Calculated properties

Calculations on the band of the bend of OH bonded to Si (one mode per cell) at the reacting site before the step Mg-O-H* + Hf(NMe2)4 → Mg-O-Hf(NMe2)3* + HNMe2 (earlier: MgCp2 binds at O-H and loses Cp as CpH, then H2O replaces the grafted group's Cp with OH, releasing CpH) on hydroxylated α-cristobalite SiO$_2$(101) (single silanols, 4.9 OH/nm²) (slab model with a cell area of 1.6 nm²) with PBEsol (remark: such values missed their lab check in r2SCAN+rVV10; other bonds also changed, which the equation doesn't show) yield a harmonic frequency ω of 1068 1/cm.
With PBEsol, we obtain for the band of the Si-H stretch of SiH3 bonded to O (the 2nd highest in wavenumber of 3 such; one mode per cell) at the reacting site before the step O-H* + O-SiH3* → (O)2SiH2* + H2 (earlier: SiH3(NiPr2) binds at O-H and loses NiPr2 as HNiPr2) on amorphous InGaZnO4 with 6.9 OH per nm² (1.2 nm² cell) (remark: such values missed their lab check in r2SCAN+rVV10; one small patch, and a learned potential made the glass) a harmonic frequency ω of 2115 1/cm.
Calculations on the band of the bend of SiH bonded to three Si (mixed with the symmetric Si-C stretch of CH3 bonded to Si; 2 modes per cell) at the reacting site after the step Si-H* + SiMe3Cl → Si-SiMe3* + HCl on H-terminated Si(100)-(2×1) (one H per dimer atom) (slab model with a cell area of 1.2 nm²) with rev-vdW-DF2 (remark: the product may have lower forms) yield an intensity-weighted harmonic frequency ΣI_iω_i/ΣI_i of 583 1/cm.
With PBEsol, we obtain for the band of the bend of NH bonded to two Si (the lower in wavenumber of 2 such; one mode per cell) at the reacting site before the step N-HfCl(NH2)2* + NH3 → N-Hf(NH2)3* + HCl (earlier: HfCl4 binds at N-H and loses Cl as HCl, then NH3 replaces the grafted group's Cl with NH2, releasing HCl (twice)) on β-Si$_3$N$_4$(0001) functionalized with NH$_2$ at 6.0/nm² and NH at 6.0/nm² (slab model with a cell area of 1.5 nm²) (remark: such values missed their lab check in r2SCAN+rVV10; less sure, as it couples to atoms that were held) a harmonic frequency ω of 711 1/cm.
Calculations on the band of the Si-H stretch of SiH bonded to three Mo (one mode per cell) at the reacting site after the step SiH3(NiPr2) → SiH3* + NiPr2* on clean Mo(110) (slab model with a cell area of 1.1 nm²) with rev-vdW-DF2 (remark: such values missed their lab check in r2SCAN+rVV10; the product may have lower forms) yield a harmonic frequency ω of 2093 1/cm.
With rev-vdW-DF2, we obtain for the band of the antisymmetric Al-C stretch of CH3 bonded to Al (one mode per cell) at the reacting site after the step O-SiMe3* + AlMe3 → O-AlMe2* + SiMe4 (earlier: SiMe3(NMe2) binds at O-H and loses NMe2 as HNMe2) on hydroxylated α-Al$_2$O$_3$(0001) with a bridging OH density of 15.3 nm⁻² (slab model with a cell area of 1.4 nm²) (remark: such values missed their lab check in r2SCAN+rVV10; the product may have lower forms; less sure, as it couples to atoms that were held) a harmonic frequency ω of 579 1/cm.
Calculations on the band of the Hf-N stretch of N bonded to two C, Hf and Ru (mixed with the skeletal bend at N bonded to two C, Hf and Ru; one mode per cell) at the reacting site after the step Hf(NMe2)4 → Hf(NMe2)3* + NMe2* on Ru(0001) covered by a quarter monolayer of hcp-hollow O in a (2×2) structure (slab model with a cell area of 1.0 nm²) with rev-vdW-DF2 (remark: such values missed their lab check in r2SCAN+rVV10; the product may have lower forms) yield a harmonic frequency ω of 510 1/cm.
With r²SCAN, we obtain for the Mg$_\text{In}$–P$_\text{In}$ center in ZB indium monophosphide (charge -1, C1 symmetry, local vibrational mode: the highest of 14 found about its light atoms) (remark: further local modes may be missing) a harmonic frequency ω of 413 1/cm and an ω$_{harm}$ (64-site cell, 1 k-point) of 415 1/cm.
With HSE06 at r2SCAN's lattice, we obtain for B on Ga's site next to Mg on Ga's site in wurtzite GaN [P63mc] (charge 0, C1 symmetry, local vibrational mode: the highest of 9, mainly a stretch of N-B) a harmonic frequency ω of 1025 1/cm.